1. LaRhGa3 (I4mm), (100) surface, 6.4 Å film: r2SCAN+SOC computed energy gap 0.00 eV
2. orthorhombic strontium rhodium antimonide (Sr2Rh3Sb4) (Fmmm, orthorhombic), (001) face, 13.3 Å thin film: vdW-DF3-opt2 DOS within ~0.2 eV of EF 0.624 states/eV per atom
3. Sc3IrO (Cmcm), S substituting for O, 1 in 6: HISS DOS within ~0.4 eV of EF 0.476 states/eV per atom
4. orthorhombic yttrium tantalum platinum germanide (Y2TaPt4Ge3) (C222, orthorhombic), Cu dopant on a Pt site (CuPt) (site 3 of 3), 1 in every 12 substituted: DFT (r2SCAN) ΔE_sub 1.80 eV
5. IrBiP (P21/c), (001) surface, 5.9 Å film: DFT (PBEsol) vacuum work function 4.50 eV
6. Ni2Cu13 (P-1), (100) surface, 8.1 Å film: PET-OMat-S (machine-learned potential) surface energy γ 1.80 J/m^2
7. MgVO3 (Cmcm), Mn substituting for V, 1 in 8: DFT (r2SCAN) total magnetic moment per cell 10 μB, maximum spin magnetic moment on a single atom 3.110 μB
8. orthorhombic intermetallic RhCo5Ni2 (Pmmn, orthorhombic), (100) face, 10.1 Å thin film: hybrid DFT (HSE06) (remark: doubtful: it includes the strain energy of another functional's geometry) surface energy γ 1.50 J/m^2
9. cubic intermetallic Ba6Sr2Pd (Fm-3m, cubic): SevenNet-l3i5 (machine-learned potential) longitudinal sound velocity vl (polycrystalline) 3.531 km/s, aggregate shear-wave velocity VS 1.835 km/s, elastic-constant Debye temperature TD 156.1 K
10. SrPt3Si2 (P63/mmc), (10-10) surface, 10.9 Å film: DFT (PBEsol) vacuum work function 4.39 eV
11. hexagonal zirconium selenide (Zr2Se) (P63/mmc, hexagonal), (11-20) face, 3.5 Å thin film: hybrid DFT (HSE06) (remark: doubtful) computed minimum direct band gap 0.409 eV
12. cubic intermetallic NbW2Mo (Fm-3m, cubic), (110) face, 6.7 Å thin film: MACE-MPA-0 (machine-learned potential) surface energy γ 3.00 J/m^2